Computed values

compound  case  functional  remark  E_seg vs. substitutional solute in bulk NiSi (E_seg < 0: segregation favored) [eV]
Sb substituting for Si at the coincidence interface of Pnma NiSi(010) with two sheets of graphene  substituting for Si 1.4 Å from the interface plane, one solute atom per 1.13 nm², matched at 4:21 surface cells, rotated by 12.6°, graphene strained by 2.4% and 1%  r²SCAN+rVV10  not checked against measurements; an idealized interface, with no sites tried inside the graphene  -1.66